Calculated properties

ZrMoP in P-62m (r2SCAN structure) was studied in DFT-HSE06, where its Fermi velocity averaged over the Fermi surface equals 4.07 ×10⁵ m/s.

Within a mean-field microkinetic model on optB88-vdW//rev-vdW-DF2 (worse than guessing on published processes), Ir(acac)(CO)2/O2 thermal ALD of Ir on Ir(211) with an additional H2 pulse after the O2 step of each cycle (doses: 10 Pa for 2 s then 100 Pa for 10 s then 100 Pa for 10 s, with 5 s purges, acac: acetylacetonate) (remark: this model missed its lab check; every site acts as a step edge in the model; the precursor already loosens a ligand as it lands; the model has no sink for the precursor's carbon, so any that stays limits growth; no growth of Ir, with solid C favoured; that may be false, as this functional puts deposition too far uphill) is found to have a net growth per cycle (GPC) of Ir at 100 °C of 0.00 atoms/nm².

Within HSE06-D3(BJ)//r²SCAN+rVV10, the reaction O-H* + HfCl4 → O-HfCl3* + HCl (first ligand exchange) on dried amorphous SiO2, with strained, exposed Si and 1.4 free OH per nm² (lateral cell area of 1.45 nm²) (remark: r2SCAN+rVV10 missed its lab check on barriers; a higher saddle may lie on the way; a lower path may exist; one patch of a glass that a learned potential made) is found to have an activation barrier relative to the adsorbed state of 0.94 eV, an ETS − E(separated reactants) of -0.41 eV, a barrier for the back reaction of the adsorbed products of 0.52 eV and an overall energy barrier including desorption (largest rise from any state to a later one) of 0.94 eV.

The initial uptake of tetraisopropoxohafnium with no inhibitor on bare Cu(111) versus amorphous SiO2 with 4.1 OH per nm² (precursor at 10 Pa) was studied in transition-state theory on r²SCAN+rVV10 (no better than guessing on published processes) (remark: this method missed its lab check on sticking probabilities; first steps on ideal surfaces, not a film's selectivity; one patch of a glass that a learned potential made; the slab has a lower form; this approach missed its lab check on selectivity; uptake on Cu(111) may be too high), where its log10 of the uptake selectivity for Cu(111) over SiO2 (ratio of rates) at 150 °C equals 0.0, its log10 of the uptake selectivity for Cu(111) over SiO2 (ratio of rates) at 250 °C equals 0.0 and its log10 of the uptake selectivity for Cu(111) over SiO2 (ratio of rates) at 350 °C equals -0.1.

Within DFT-r2SCAN, the oxygen–carbon complex (O_N–C_N) in beta-Si3N4 in P6_3/m (lowest formation energy configuration for each q) (remark: the pair may not be bound; not checked against measurements) is found to have a (+/0) charge transition level above the VBM of 0.68 eV, a ∂(ε(+1/0) − E_VBM)/∂P of -3 meV/GPa and a ∂(E_CBM − ε(+1/0))/∂P of 17 meV/GPa.

A carbon interstitial defect (C_i) in monoclinic ZrO2 (charge +3, spin 1/2, about C1 symmetry, nucleus: O with 4 Zr at 2.12 to 2.27 Å, 3.02 Å from the atom with the most spin) was studied in DFT-HSE06 (remark: this charge is never the stable one), where its isotropic ¹⁷O hyperfine constant A_iso equals -5.59 MHz, its A_dip(¹⁷O) (A∥ = A_iso + 2A_dip) equals -2.98 MHz, its oxygen-17 quadrupole coupling constant (QCC) equals -0.76 MHz, its η equals 0.36, its ∫(ρ↑ − ρ↓) dV over the atom's Voronoi cell equals 0.019 electrons and its s contribution to the site's PAW-sphere spin magnetisation equals 0.001 electrons.

the aqueous cleavage of the Si-Ge bond of SiH2(OH)-Ge(GeH3)3 (a cluster model of SiGe) by OH⁻ (3 further explicit waters, etchant at 1 mol/L, associative path) was studied in ωB97M-V/SMD//B3LYP-D4 (remark: this method missed its lab check; ωB97M-V's barriers for Ge and SiGe are far above those from measured etch rates), where its free energy of activation ΔG_act (25 °C, max. rise from reactants or any prior minimum) equals 53.2 kJ/mol, its decadic logarithm of the Eyring–Polanyi rate per bond in s⁻¹ at 25 °C with etchant at 1 mol dm⁻³ equals 3.5 and its log10 of the dilute-limit bimolecular TST rate constant per bond in M⁻¹ s⁻¹ at 25 °C equals 5.6.

Within rev-vdW-DF2, dissociation of adsorbed Ru(CH3NC(CH3)NCH2) into Ru* and CH3NC(CH3)NCH2* on Ru(10-15) (remark: this method missed its lab check; the barrier may be too low, as DFT didn't follow the whole path) is found to have a forward barrier Ea,fwd, referenced to the adsorbed reactant of 0.68 eV.

An ordered monolayer of the thiol C2H6S (R-SH → RS* + ½ H2, R = ethyl) on Ag(111) (clean surface) (2-molecule cell, 5.56 molecules/nm²) was studied in optB88-vdW on rev-vdW-DF2 geometries (remark: not checked against measurements; without the metal adatoms that real thiolates bind), where its average reaction energy per adsorbate (uncoated surface and gas as reference, negative = favourable) equals -0.80 eV.

the aqueous reaction H3PO4 + Sn(OH)2(CH3)(OSn(OH)3) → Sn(OH)3(OP(O)(OH)2) + Sn(OH)3(CH3) (1 M in pure H2O, no dissociation, no explicit solvent waters) was studied in PBE0-D3(BJ)/SMD//B3LYP-D4 (remark: checked against only a few measurements), where its reaction Gibbs energy ΔrG at 25 °C equals -11.0 kJ/mol.

Within LAK on r²SCAN geometries, an In atom (bonded to 5 O; 3.64 Å from the defect) at interstitial H (charge +1; as a hydroxyl; nearest metals In at 2.9 Å, In at 2.9 Å, In at 2.9 Å, In at 3.1 Å and In at 3.1 Å) in amorphous In2O3 (remark: such values missed their lab check, which had only other elements; a learned potential made the glass) is found to have a quadrupole coupling constant C_Q of ¹¹⁵In of 102 MHz.

Within RPBE, B at the Σ13 (431)[-111] symmetric tilt grain boundary in bcc Mo (one solute atom per 1.01 nm²) (remark: only its sign in r2SCAN was checked against measurements) is found to have a ΔW_sep per solute atom (Rice-Wang), solute at the most stable site of either fracture surface, negative for embrittlement of 0.34 eV.

gaseous Al(iBu)3 (name: triisobutylaluminium (TIBA)) was studied in ωB97M-V//ωB97X-D3(BJ) (remark: the ion is at best metastable), where its contribution of aluminum 3p atomic orbitals to the molecular orbital holding the excess electron in the relaxed anion equals 62 %, its contribution of aluminum 3s atomic orbitals to the molecular orbital holding the excess electron in the relaxed anion equals 13 %, its contribution of carbon 2p atomic orbitals to the molecular orbital holding the excess electron in the relaxed anion equals 7 %, its contribution of hydrogen 1s atomic orbitals to the molecular orbital holding the excess electron in the relaxed anion equals 6 %, its weight of the relaxed anion's excess-electron orbital outside the span of the occupied free-atom shells equals 9 % and its root-mean-square (RMS) radius of the orbital occupied by the extra electron in the geometry-optimized anion equals 2.4 Å.

Within transition-state theory on r²SCAN+rVV10, the etch step CF4(g) → CF3 (on 1 O) + F (on 1 Ga and 1 Zn) (CF4 breaking its C-F bond) on bare surface of noncrystalline InGaZnO4 (1.16 nm² slab model) (remark: not checked against measurements; one patch of a glass that a learned potential made) is found to have a base-10 logarithm of the reaction rate in s⁻¹ per unoccupied site, starting from the gaseous reactant at 1 Torr and 25 °C of -27.0, a base-10 logarithm of the reaction rate in s⁻¹ per unoccupied site, starting from the gaseous reactant at 1 Torr and 250 °C of -14.4, a base-10 logarithm of the reaction rate in s⁻¹ per unoccupied site, starting from the gaseous reactant at 1 Torr and 600 °C of -7.5, a log₁₀ of the surface reaction rate constant k (s⁻¹) from the adsorbed state at 25 °C of -23.6, a log₁₀ of the surface reaction rate constant k (s⁻¹) from the adsorbed state at 250 °C of -8.3 and a log₁₀ of the surface reaction rate constant k (s⁻¹) from the adsorbed state at 600 °C of -0.1.

The hydrogen–arsenic complex (H_i–As_N) in wurtzite GaN (lowest formation energy configuration for each q) was studied in DFT-HSE06 (remark: not checked against measurements), where its ΔEf (q = -1, EF = E_VBM) at a hydrostatic volume change ΔV/V0 = -1.5% equals 402 meV, its ΔEf (q = -1, EF = E_VBM) at a hydrostatic volume change ΔV/V0 = +1.5% equals -392 meV, its change in defect formation energy at -2% biaxial strain in the (001) plane for charge state -1, with the Fermi level at the VBM equals 677 meV, its change in defect formation energy at +2% biaxial strain in the (001) plane for charge state -1, with the Fermi level at the VBM equals -800 meV, its formation energy at -1% strain under [100] uniaxial stress relative to the unstrained crystal, charge state -1, energetically most favourable orientation, Fermi level at the valence band maximum equals 76 meV and its formation energy at +1% strain under [100] uniaxial stress relative to the unstrained crystal, charge state -1, energetically most favourable orientation, Fermi level at the valence band maximum equals -152 meV.

the surface reaction cyclo[CH(SiH)CHCHCHCH](ads) → cyclo[CH(Si)CHCHCHCH](ads) + H(ads) on tetragonal MoSi2(112) (Si termination) was studied in optB88-vdW//rev-vdW-DF2 (remark: the same calculation in rev-vdW-DF2 missed its lab check; the surface itself rearranges; the barrier may be too low, as DFT didn't follow the whole path), where its forward barrier Ea,fwd, referenced to the adsorbed reactant equals 0.75 eV.